Computed values

r2SCAN+rVV10 predicts that a shorted FeCAP made of (001)-oriented Pca21 Hf0.5Zr0.5O2 and (111)-oriented, tantalum-terminated TaN electrodes (8 cation planes thick, ordered alloy, rock-salt TaN strained to fit the film, abrupt single-domain model, polarization counted from cubic fluorite, with 1 O added for each outermost cation at its top interface, polarized away from the top interface) (remark: not checked against measurements) has an out-of-plane polarization ratio P_mid-film/P_bulk of 114 %.
r2SCAN+rVV10 predicts that a shorted capacitor of wurtzite Ga0.67Sc0.33N (0001) between Ni-ended NiAl(001) electrodes (8 cation planes thick, ordered alloy with zigzag chains of the rarer cation, CsCl-type NiAl strained to fit the film, abrupt single-domain model) (remark: not checked against measurements) has an out-of-plane polarization ratio P_mid-film/P_bulk of 99 %.
r2SCAN+rVV10 gives a shorted capacitor of polar (Pca21) ZrO2 (001) between Ti-ended TiN(111) electrodes (8 cation planes thick, rock-salt TiN strained to fit the film, abrupt single-domain model, polarization counted from cubic fluorite, with 1/2 O added for each outermost cation at its top interface, polarized away from the top interface) (remark: not checked against measurements; a band edge is near the Fermi level in r2SCAN+rVV10, so carriers may spill into the film) an out-of-plane polarization ratio P_mid-film/P_bulk of 93 %.
r2SCAN+rVV10 gives a shorted capacitor of polar (Pca21) Hf0.5Zr0.5O2 (001) between O-ended IrO2(100) electrodes (10 cation planes thick, ordered alloy, rutile IrO2 strained to fit the film, abrupt single-domain model, polarization counted from cubic fluorite) (remark: not checked against measurements; the film became distorted at an interface) an out-of-plane polarization ratio P_mid-film/P_bulk of 68 %.
r2SCAN+rVV10 gives an MFM capacitor at V = 0 (film: Pca21 ZrO2 (001), both electrodes: Mo (110)) (10-cation-layer film, bcc-Mo strained to the film lattice, abrupt monodomain model, polarization referenced to the cubic fluorite phase) (remark: not checked against measurements) an out-of-plane polarization ratio P_mid-film/P_bulk of 99 %.
r2SCAN+rVV10 gives ferroelectric orthorhombic (Pca2_1) Hf0.5Zr0.5O2(111) sandwiched between short-circuited Pt(111) electrodes (6 cation planes thick, ordered alloy, fcc Pt strained to fit the film, abrupt single-domain model, polarization counted from cubic fluorite, with 1/2 N added for each outermost cation at its top interface, polarized away from the top interface) (remark: not checked against measurements; an electrode reconstructed) an out-of-plane polarization ratio P_mid-film/P_bulk of 82 %.
r2SCAN+rVV10 gives a short-circuited MIM structure (insulator: wurtzite Ga0.67Sc0.33N(0001), electrodes: CoAl(110)) (t = 8 cation layers, ordered zigzag chains of minority cations, CoAl (CsCl type) strained to film, monodomain, abrupt interfaces) (remark: not checked against measurements; the electrode is strained by up to 6.6%) an out-of-plane polarization ratio P_mid-film/P_bulk of 103 %.
r2SCAN+rVV10 predicts that a capacitor at V = 0 (film: wurtzite Al0.67Sc0.33N (0001), both electrodes: TiN (111) with Ti termination) (N = 8 cation planes, zigzag-chain ordered alloy, rock-salt TiN electrodes strained to the film, abrupt, single domain, Ru monolayer in place of the first-plane electrode metal at the top interface, polarization pointing toward the bottom interface) (remark: not checked against measurements; the electrode is strained by up to 5.6%; an electrode reconstructed) has an out-of-plane polarization ratio P_mid-film/P_bulk of 100 %.